{"formula": "AuTlBr4", "sg": "C2/m", "case": "sheet, 3 layers", "xc": "r2SCAN", "E_vac − E_CBM [eV]": 5.9}
{"formula": "Au2KPSe4", "sg": "I222", "case": "Sb-for-P substitution (Sb_P), 1 in every 4 substituted", "xc": "r2SCAN+D3(BJ)-ATM", "ΔE_sub [eV]": 0.1}
{"formula": "TiLiNaTeO6", "sg": "R3", "xc": "PBEsol", "V/N [Å³ per atom]": 12}
{"formula": "NiCuPd8Fe", "sg": "Cm", "xc": "N12", "net magnetization [μB per atom]": 0.6}